Computed values

Q: What does r2SCAN+rVV10 give for the reaction P=O + H2 → P(H)-OH of one molecule with one P=O bond in phosphosilicate glass with one P to eight Si (modelled as Si32P4O74) (at one 1.46 Å bond picked for a low transition state, with the attacked P bonded to 4 O, and the double bond's O to 1 P, with the molecule beside it, before it reacts) (remark: the glass is a bond-switching model)?
A: The distance from the attacked P to the double bond's O is 1.46 Å, the distance from the attacked P to the molecule's attacking H is 6.13 Å, the distance from the molecule's attacking H to the transferred H is 0.75 Å and the distance from the double bond's O to the transferred H is 4.65 Å.